MgB$_{2}$Te$_{2}$Cl$_{2}$ in P3m1
functional: hybrid DFT (HSE06)
calculated least direct gap: 3.12 eV